Simulation summary

We ran PBEsol with spin–orbit coupling on orthorhombic CaLaSn2 (Amm2, no. 38) and found that its superconducting transition temperature for μ* = 0.10 is 0.33 K and its superconducting transition temperature for μ* = 0.16 is 0.00 K. We ran DFT-r2SCAN on rhombohedral Y2BiSb (R-3m, no. 166) and found that its superconducting transition temperature for μ* = 0.10 is 0.00 K and its superconducting transition temperature for μ* = 0.16 is 0.00 K. We ran PBEsol with spin–orbit coupling on hexagonal TiOsP (P-62m, no. 189) and found that its superconducting transition temperature for μ* = 0.10 is 14 K and its superconducting transition temperature for μ* = 0.16 is 10 K. We ran DFT-r2SCAN on ThCr2Si2-type BaRu2As2 and found that its superconducting transition temperature for μ* = 0.10 is 0.00 K and its superconducting transition temperature for μ* = 0.16 is 0.00 K. When tetragonal Cu3SbSe4 (I-42m, no. 121) is calculated with DFT-r2SCAN, the superconducting transition temperature for μ* = 0.10 is 0.00 K and the superconducting transition temperature for μ* = 0.16 is 0.00 K. When Ta8Rh (I4/mmm) is calculated with PBEsol with spin–orbit coupling, the superconducting transition temperature for μ* = 0.10 is 1.3 K and the superconducting transition temperature for μ* = 0.16 is 0.32 K. When rhombohedral NbV2C2 (R-3m, no. 166) is calculated with DFT-r2SCAN, the superconducting transition temperature for μ* = 0.10 is 1.2 K and the superconducting transition temperature for μ* = 0.16 is 0.14 K. When tetragonal Ta (P-421m, no. 113) is calculated with DFT-r2SCAN, the superconducting transition temperature for μ* = 0.10 is 3.7 K and the superconducting transition temperature for μ* = 0.16 is 1.8 K. When LuGa2 (Imma) is calculated with DFT-r2SCAN, the superconducting transition temperature for μ* = 0.10 is 0.93 K and the superconducting transition temperature for μ* = 0.16 is 0.18 K. We ran DFT-r2SCAN on cubic ScZr3N4 (Pm-3m, no. 221) and found that its superconducting transition temperature for μ* = 0.10 is 8.3 K and its superconducting transition temperature for μ* = 0.16 is 3.5 K. When L12 ZrPt3 (Pm-3m, no. 221) is calculated with DFT-r2SCAN, the superconducting transition temperature for μ* = 0.10 is 0.00 K and the superconducting transition temperature for μ* = 0.16 is 0.00 K. We ran DFT-r2SCAN on rhombohedral Ta4C3 (R3m, no. 160) and found that its superconducting transition temperature for μ* = 0.10 is 0.00 K and its superconducting transition temperature for μ* = 0.16 is 0.00 K. We ran PBEsol with spin–orbit coupling on hexagonal Y2Cu2Te (P-6m2, no. 187) and found that its superconducting transition temperature for μ* = 0.10 is 0.41 K and its superconducting transition temperature for μ* = 0.16 is 0.00 K. We ran DFT-r2SCAN on hexagonal SrPd3Ag2 (P6/mmm, no. 191) and found that its superconducting transition temperature for μ* = 0.10 is 0.00 K and its superconducting transition temperature for μ* = 0.16 is 0.00 K. We ran DFT-r2SCAN on tetragonal CaCo2Si2 (I4/mmm, no. 139) and found that its superconducting transition temperature for μ* = 0.10 is 0.00 K and its superconducting transition temperature for μ* = 0.16 is 0.00 K. When tetragonal MgRuSn4 (I4/mcm, no. 140) is calculated with DFT-r2SCAN, the superconducting transition temperature for μ* = 0.10 is 0.00 K and the superconducting transition temperature for μ* = 0.16 is 0.00 K. When trigonal Nb2CTeSe (P3m1, no. 156) is calculated with DFT-r2SCAN, the superconducting transition temperature for μ* = 0.10 is 0.13 K and the superconducting transition temperature for μ* = 0.16 is 0.00 K. When hexagonal Li4Ba (P63/mmc, no. 194) is calculated with DFT-r2SCAN, the superconducting transition temperature for μ* = 0.10 is 0.00 K and the superconducting transition temperature for μ* = 0.16 is 0.00 K. When orthorhombic Ba3GaAlGe2 (Imm2, no. 44) is calculated with DFT-r2SCAN, the superconducting transition temperature for μ* = 0.10 is 0.23 K and the superconducting transition temperature for μ* = 0.16 is 0.00 K. When α-Ta5Si3 (I4/mcm, no. 140) is calculated with PBEsol with spin–orbit coupling, the superconducting transition temperature for μ* = 0.10 is 0.23 K and the superconducting transition temperature for μ* = 0.16 is 0.00 K. We ran DFT-r2SCAN on orthorhombic ScRuRhIn (Pmmm, no. 47) and found that its superconducting transition temperature for μ* = 0.10 is 0.00 K and its superconducting transition temperature for μ* = 0.16 is 0.00 K. We ran DFT-r2SCAN on BaPt2Ga4 (Immm) and found that its superconducting transition temperature for μ* = 0.10 is 0.46 K and its superconducting transition temperature for μ* = 0.16 is 0.00 K. When orthorhombic ScNiCu (Cmcm, no. 63) is calculated with DFT-r2SCAN, the superconducting transition temperature for μ* = 0.10 is 0.21 K and the superconducting transition temperature for μ* = 0.16 is 0.00 K. We ran DFT-r2SCAN on rhombohedral Sr2Pd3Ag (R-3m, no. 166) and found that its superconducting transition temperature for μ* = 0.10 is 0.00 K and its superconducting transition temperature for μ* = 0.16 is 0.00 K.